DFT results

## Co9Li5As7 (P-6)
DFT-PBE results
cell parameter a: 9.327 Å
c lattice constant: 3.722 Å

## Ni2FeMo (P4/mmm)
DFT-PBE results
cell parameter a: 2.582 Å
c lattice constant: 7.388 Å
density: 9.073 g/cm³
mean nearest-neighbour distance: 2.540 Å